Simulation summary

Compound & Space group & Theory & r2SCAN band gap with spin-orbit coupling [eV] \\
\hline
PaBr5 & P21/c & r²SCAN + SOC & 1.93 \\
TlPO4·H2O & P-1 & r²SCAN + SOC & 2.44 \\